Simulation summary

At the GGA-PBEsol level, ZrN [Fm-3m] (relaxed [100] tensile loading at a fixed hydrostatic pressure of 4 GPa, with the pressurized crystal as the stress and strain reference) (remark: not checked against measurements; in r2SCAN an instability sets in before the peak) shows a theoretical tensile strength, taken at the first true-stress peak of 34.6 GPa and an engineering strain at the peak of the tensile stress–strain curve of 12.5 %. At the HSE06 on r2SCAN geometries level, an ordered alloy formed by replacing 1 out of every 8 Ga atoms with Sc in GaN [P63mc] (B4 parent lattice, cell formula Ga7ScN8, cell symmetry P3m1, total charge 0, tensile axis [0001], uniaxial stress conditions) (remark: not checked against measurements; earlier instabilities weren't tested) shows a theoretical tensile strength (estimated at the strain of the r2SCAN stress peak) of 30.5 GPa. At the r2SCAN meta-GGA level, ideal, defect-free fcc Cu (pulled perpendicular to (11-1) at 0 K, transverse strains and shear held at zero, in the smallest cell, which rules out slip) (remark: not checked against measurements) shows a σ_ideal (peak normal tensile stress) of 24.8 GPa. At the RPBE level, an ordered alloy formed by replacing 1 out of every 16 W atoms with Sb in W [Im-3m] (uncharged W15Sb ordered cell, symmetry Pm-3m, pulled along [100] under uniaxial stress) (remark: not checked against measurements; earlier instabilities weren't tested) shows a theoretical tensile strength, taken at the first true-stress peak of 20.8 GPa, an engineering strain at the peak of the tensile stress–strain curve of 15 % and a solute-induced relative change in the host's ideal strength in tension of -24.0 %.